DFT results

According to r²SCAN+rVV10, Bi1 Cs10 Cu4 Li1 Nb4 Te20 [C2] has a volume of 39.2 Å³/atom.
At the r²SCAN+rVV10 level, Ac5Mg2AlSi2N10 [P21/m] shows a volume of 14.7 Å³/atom.
At the r²SCAN level, Fe6SnSi [P4/mmm] shows a volume of 12.6 Å³/atom.
At the r²SCAN level, Ca<sub>2</sub>C<sub>3</sub>H<sub>3</sub>IBr<sub>3</sub> [P-3] shows a volume of 21.9 Å³/atom.